Computed values

ordered Zr0.5Ti0.5Si0.75Ge0.25Te (space group Pm) by PET-MAD-S 1.6 (machine-learned potential) (remark: doubtful: it relaxed to a cell whose proportions differ from the given one's by over 8%) => formation energy per atom -0.78 eV atom⁻¹
Pd4Ni2Co6Fe3 (space group Cm), Cm order with 33% unlike pairs by PET-OMat-S (machine-learned potential) => formation energy per atom 0.08 eV atom⁻¹
magnesium sulphide (space group F-43m) by PBEsol => formation energy per atom -1.41 eV atom⁻¹ [experiment: MgS (Fm-3m): formation enthalpy -333 kJ/mol, or -1.7259 eV/atom]
Zn5CdHgO7 (space group R3m) by PBEsol => formation energy per atom -1.20 eV atom⁻¹
Sc3TiSn2N2 (space group P3m1) by PBEsol => formation energy per atom -1.37 eV atom⁻¹
ordered In0.5Ga0.375Al0.125As (space group P-4m2) by r²SCAN+rVV10 (remark: doubtful: it includes the strain energy of another functional's geometry) => formation energy per atom -0.40 eV atom⁻¹
MnMg4Se4Te (space group I-4) by r²SCAN+rVV10 => formation energy per atom -1.25 eV atom⁻¹
Ga4Al2As3Bi3 (space group P3m1) by WC => formation energy per atom -0.08 eV atom⁻¹
AlSc5 (space group P-62m) by HSE06 (remark: doubtful: it includes the strain energy of another functional's geometry) => formation energy per atom -0.12 eV atom⁻¹
SnHfS3Te (space group P3m1) by HSE06 (remark: doubtful: it includes the strain energy of another functional's geometry) => formation energy per atom -0.92 eV atom⁻¹
NiPt2Ti3Si3 (space group Imm2) by SCAN (remark: doubtful: it includes the strain energy of another functional's geometry) => formation energy per atom -1.08 eV atom⁻¹
Ta6AlGaP (space group P-6) by r²SCAN+D3(BJ) => formation energy per atom -0.46 eV atom⁻¹
Cu4U2Sb5 (space group I4/mmm) by r²SCAN => formation energy per atom -0.28 eV atom⁻¹
Sn7Si (space group P-4m2) by TM => formation energy per atom 0.06 eV atom⁻¹
Mn5Si2 (space group C2/m) by r²SCAN (remark: doubtful) => formation energy per atom -0.11 eV atom⁻¹
Ca2C (space group Fm-3m) by PBEsol => formation energy per atom 0.30 eV atom⁻¹
MnBr2Cl (space group Ama2) by r²SCAN (remark: doubtful: it includes the strain energy of another functional's geometry) => formation energy per atom -1.11 eV atom⁻¹
SnSi2C2 (space group R3m) by rev-vdW-DF2 => formation energy per atom 0.29 eV atom⁻¹
CoLiCl3 (space group Cmc2_1), spins ferromagnetic by r²SCAN+D3(BJ) => formation energy per atom -1.46 eV atom⁻¹
C7H7NO3Se (space group P-1) by N12 (remark: doubtful: it includes the strain energy of another functional's geometry) => formation energy per atom -0.12 eV atom⁻¹
In4CuAu4 (space group I-42m) by r²SCAN (remark: doubtful: this method may have relaxed the cell to another structure than the given one) => formation energy per atom -0.18 eV atom⁻¹
MgSbSe2I (space group C2/m) by r²SCAN => formation energy per atom -0.86 eV atom⁻¹
Ni3CuPt6Ru6 (space group Fmm2) by r²SCAN => formation energy per atom 0.10 eV atom⁻¹
MgBaNH (space group P6_3mc) by r²SCAN => formation energy per atom -0.60 eV atom⁻¹